{"compound": "Nb5Mo3", "space_group": "Cmmm", "system": "in the unit cell of V5Mo3", "method": "HSE06 hybrid DFT", "density of states within about 0.2 eV of the Fermi energy [states/eV per atom]": 0.500}
{"compound": "ScGa3Al2", "space_group": "P-3m1", "method": "MS2", "density of states within about 0.2 eV of the Fermi energy [states/eV per atom]": 0.242}
{"compound": "Sc2TiN3", "space_group": "P-3m1", "method": "rMS-RPBEl", "density of states within about 0.2 eV of the Fermi energy [states/eV per atom]": 0.223}
{"compound": "Zr2BiSb", "space_group": "R3m", "method": "AM05", "density of states within about 0.2 eV of the Fermi energy [states/eV per atom]": 0.319, "average Fermi velocity [10⁵ m/s]": 2.930}
{"compound": "Co2NiAl", "space_group": "P4/mmm", "system": "P = 12 GPa", "method": "BEEF-vdW", "density of states within about 0.2 eV of the Fermi energy [states/eV per atom]": 1.145, "average Fermi velocity [10⁵ m/s]": 1.904, "spin polarization ratio near the Fermi energy [%]": -76.22, "max. atomic spin moment m_s [μ_B]": 1.344}
{"compound": "SrCa2LaNi", "space_group": "P4/mmm", "system": "-0.75% biaxial strain in the (100) plane", "method": "HSE06 hybrid DFT", "density of states within about 0.2 eV of the Fermi energy [states/eV per atom]": 0.545, "strain energy per atom [meV/atom]": 0.874, "average in-plane stress (σ_xx + σ_yy)/2 (tensile > 0) [GPa]": -0.513}
{"compound": "WCu", "space_group": "P4/mmm", "system": "on the lattice of WIr", "method": "HSE06 hybrid DFT", "density of states within about 0.2 eV of the Fermi energy [states/eV per atom]": 0.440, "average Fermi velocity [10⁵ m/s]": 6.921}
{"compound": "Co2AlSi2", "space_group": "P-3m1", "system": "+3% biaxial strain in the (0001) plane", "method": "HSE06 hybrid DFT", "density of states within about 0.2 eV of the Fermi energy [states/eV per atom]": 0.248, "strain energy per atom [meV/atom]": 23.82, "average in-plane stress (σ_xx + σ_yy)/2 (tensile > 0) [GPa]": 10.14}
{"compound": "Hf2TiTe6", "space_group": "P-3m1", "system": "biaxially strained by +2% in the (0001) plane", "method": "r2SCAN+D3(BJ)", "density of states within about 0.2 eV of the Fermi energy [states/eV per atom]": 0.275, "strain energy per atom [meV/atom]": 6.731, "average in-plane stress (σ_xx + σ_yy)/2 (tensile > 0) [GPa]": 1.703}
{"compound": "HfAu2In", "space_group": "P4/mmm", "method": "AM05", "density of states within about 0.2 eV of the Fermi energy [states/eV per atom]": 0.659, "average Fermi velocity [10⁵ m/s]": 5.067}
{"compound": "TiFeCoSi", "space_group": "F-43m", "method": "GGA-PBEsol", "density of states within about 0.2 eV of the Fermi energy [states/eV per atom]": 0.500, "average Fermi velocity [10⁵ m/s]": 2.205, "spin polarization ratio near the Fermi energy [%]": 94.67, "max. atomic spin moment m_s [μ_B]": 0.585}
{"compound": "VFeRhPt", "space_group": "Pmmm", "method": "DFT-LDA", "remark": "doubtful", "density of states within about 0.2 eV of the Fermi energy [states/eV per atom]": 0.684, "average Fermi velocity [10⁵ m/s]": 3.170, "spin polarization ratio near the Fermi energy [%]": -49.43, "max. atomic spin moment m_s [μ_B]": 2.386}